Calculated properties

1. Ga_Si defect near the interface of SiO2 with the polar faces of GaN, 2.0 Å into the amorphous SiO2 from interface 2, the N face, (000-1), of GaN against SiO2, at a site bonded to 1 N + 3 O: TASK (remark: one site in one model; the same calculation in HSE06 missed its lab check) defect transition level (0/-1) above EV of GaN 0.77 eV
2. near-interface O vacancy in Al2SiO5/GaN(0001), 1.5 Å into the amorphous Al2SiO5 from interface 2, the N face, (000-1), of GaN against Al2SiO5, at a site bonded to 2 Al + 1 Si: DFT (r2SCAN) (remark: one site in one model; a metastable level in HSE06; the same calculation in HSE06 missed its lab check) defect transition level (+1/0) above EV of GaN 1.60 eV